Computed values

crystal  space group  case  theory  remark  result
Mg2NiPd  P4/mmm, #123  -  DFT-r2SCAN  -  electronic density of states near the Fermi level (within about 0.4 eV) 0.359 states/eV per atom
Pd2Pt7AuAg  Cm  -  PET-OMat-S (machine-learned potential)  -  ΔHf 0.00 eV atom⁻¹
kyanite (Al2O5Si)  -  silver-on-aluminum substitution (AgAl) (site 4 of 4), substituted fraction x = 1/8  r2SCAN+rVV10  -  substitution energy E_sub 9.87 eV
MgSc3N  P1  As substituting for N (site 2 of 2), 1 in 6  DFT-PBEsol  -  substitution energy E_sub 2.94 eV
As6In8PSb  Fmm2, #42  neutral vacant indium site (VIn) (next to 3 As and 1 Sb), pure-element reservoirs, 32-atom supercell  r2SCAN+D3(BJ)-ATM  doubtful  energy of formation 3.32 eV
Y3RuAl3Sn2  P-62m  (10-10) surface, 6.2 Å film  DFT-HSE06  -  calculated band gap 0.00 eV
FeGa3N4  P-43m, #215  -  DFT-PBEsol  not the ground state  incompressibility 183 GPa
HfN4Nb2Zr  P3m1, #156  -  DFT-HSE06  doubtful: it includes the strain energy of another functional's geometry  ΔHf -1.48 eV atom⁻¹
Cd2HgTe3  -  (100) film, t_film ≈ 14 Å, surface ∥ parent {11-20}_hex, S replacing the outermost Te  DFT-HSE06  -  conduction band minimum below the vacuum level 4.29 eV
Ba4BiSe2  I41/amd  -  DFT-r2SCAN  -  unit cell dimension a 10.68 angstrom; lattice parameter c 10.47 angstrom
Ag2Al2Ba  P4/nmm, #129  (100) surface, 9.2 Å thin film  DFT-PBEsol  -  electronic density of states near the Fermi level (within about 0.2 eV) 0.743 states/eV per atom
CSe3Te4Y8  R-3m, #166  neutral vacant yttrium site (VY) (13-fold site), 32-atom host supercell  DFT-r2SCAN  -  maximum host-atom displacement Δr_max 0.329 angstrom
CuPY  P-6m2, #187  -  DFT-PBEsol  -  second-order elastic constant C13 59.41 GPa; second-order elastic constant C33 178.5 GPa; second-order elastic constant C44 83.63 GPa; νH 0.221; vL (polycrystal) 6.230 km/s; aggregate shear-wave velocity VS 3.729 km/s
SbSc  P63/mmc, #194  (11-20) surface, 6.1 Å thin film  DFT-HSE06  doubtful: this k-mesh is coarse for a metal  ionization potential 4.44 eV
Cl3GeK  P21/m, #11  -  B3LYP  -  calculated maximum gap around the Fermi energy 4.999 eV; calculated E_gap (HOMO-LUMO) 4.999 eV
Co4Cu2NiRu  Immm, #71  -  DFT-r2SCAN  -  average distance d_avg from Co to the 12 nearest atoms 2.536 angstrom